- SnGeSi10 (P3m1): GFN1-xTB (tight binding) wavenumber of the lowest-lying optical phonon at the Brillouin zone centre (negative if imaginary) 35.75 cm-1
- ZrPtSSe3 (Pm): BEEF-vdW wavenumber of the lowest-lying optical phonon at the Brillouin zone centre (negative if imaginary) 75.21 cm-1
- KLi3S2 (R-3m): vdW-DF-C09 wavenumber of the lowest-lying optical phonon at the Brillouin zone centre (negative if imaginary) 67.19 cm-1
- ZnMg5S4Te2 (P3m1): DFT-PBEsol wavenumber of the lowest-lying optical phonon at the Brillouin zone centre (negative if imaginary) 21.08 cm-1
- Hg3Cd4S2Se5 (R3m): PET-OMat-S (machine-learned potential) wavenumber of the lowest-lying optical phonon at the Brillouin zone centre (negative if imaginary) -112.5 cm-1
- RbBrF2 (R-3m): vdW-DF-cx wavenumber of the lowest-lying optical phonon at the Brillouin zone centre (negative if imaginary) 76.77 cm-1
- CdZnTe2 (R3m), -1% biaxial strain in the (0001) plane: DFT-PBEsol wavenumber of the lowest-lying optical phonon at the Brillouin zone centre (negative if imaginary) 33.26 cm-1
- Al3NiFe2U3 (P-62m): MACE-MPA-0 (machine-learned potential) wavenumber of the lowest-lying optical phonon at the Brillouin zone centre (negative if imaginary) -84.62 cm-1
- MoNi2Si2 (I4/mmm): DFT-PBEsol wavenumber of the lowest-lying optical phonon at the Brillouin zone centre (negative if imaginary) 144.9 cm-1
- SrTeWO6 (P3): DFT-PBEsol wavenumber of the lowest-lying optical phonon at the Brillouin zone centre (negative if imaginary) 88.71 cm-1, relative permittivity εr (electronic contribution, averaged over directions) 4.575, long-wavelength index of refraction (isotropic average) 2.139, optical birefringence (extraordinary minus ordinary) -0.520
- potassium metathiosilicate (K2SiS3) (C2/m): DFT-PBEsol wavenumber of the lowest-lying optical phonon at the Brillouin zone centre (negative if imaginary) 38.12 cm-1, relative permittivity εr (electronic contribution, averaged over directions) 3.582, long-wavelength index of refraction (isotropic average) 1.893
- ordered MgS0.25Se0.25Te0.5 (P-4m2): DFT-PBEsol wavenumber of the lowest-lying optical phonon at the Brillouin zone centre (negative if imaginary) 42.91 cm-1